DFT results

PET-OMAD-S (machine-learned potential) gives AgCd2GaTe4 (I-42m) (+1% biaxial strain in the (001) plane) a lowest zone-center optical phonon frequency (negative if imaginary) of 37.49 cm⁻¹.